Zr4WZn3 in P4/mmm, (110) surface, 9.5 Å film
functional: HSEsol
calculated bandgap: 0.00 eV

ScBiSe in P4/nmm
functional: HSE12s
calculated bandgap: 0.00 eV

(100)-oriented Cs₂RbMnO₄ surface in Imm2, d_slab = 9.4 Å
functional: HSE06
calculated bandgap: 2.74 eV

Na3Sr3Sb2Bi, (10-10) film, about 14 Å thick (on the ordered crystal's own axes), with Ba for the outermost Sr
functional: PBEsol
calculated bandgap: 0.47 eV

AlTaNbW₅ in Pm
functional: MS1
calculated bandgap: 0.00 eV

Hf₂TaSe₃Te₃ in P1
functional: HISS
calculated bandgap: 0.00 eV

KNa3O2 in Imma
functional: PBE0
calculated bandgap: 2.92 eV

Zr₂Co₂Zn in C2/m
functional: PBEsol
remark: doubtful: it relaxed to a cell whose proportions differ from the given one's by over 8%
calculated bandgap: 0.00 eV

YHOS in P2₁/m
functional: HSE06
calculated bandgap: 3.72 eV

Cs₂NaTiBr₆, slab cut parallel to the (110) plane, thickness of about 8 Å, with substitution of the outermost Br by I
functional: HSE06
calculated bandgap: 2.41 eV

Pb2SnSTe2 in P-3m1, (11-20) surface, 8.8 Å film
functional: SG4
calculated bandgap: 0.76 eV

CoAs2O6 in P-31m, (10-11) surface, 9.1 Å film
functional: HSE06
remark: not the ground state
calculated bandgap: 3.70 eV

CsCa2O6I in R3
functional: HSE06
calculated bandgap: 4.27 eV

(101̄0)-oriented Pt₃Bi₄Te₂ surface in P31m, d_slab = 12.2 Å
functional: HISS
calculated bandgap: 0.00 eV

(110)-oriented cubic barium fluoride surface, d_slab = 6.5 Å
functional: HSE06
calculated bandgap: 7.01 eV
observed: bulk BaF2 (cubic fluorite, Fm-3m): band gap = 11.0 eV

(110)-oriented ScTiIrNi surface in F4̄3m, d_slab = 4.4 Å
functional: HSE06
calculated bandgap: 0.00 eV